Computed values

the reaction MoCl5(g) + 13/8 Si2H6(g) → MoSi2(s) + 5/4 SiCl4(g) + 39/8 H2(g)
functional: CCSD(T) with measured sublimation enthalpies and rev-vdW-DF2's formation energy of the solid
reaction enthalpy at 298 K: -7.19 eV

the reaction Mo(CO)6(g) → Mo(s) + 6 CO(g)
functional: ωB97M-V with measured sublimation enthalpies
remark: this method missed its lab check
reaction enthalpy at 298 K: 2.15 eV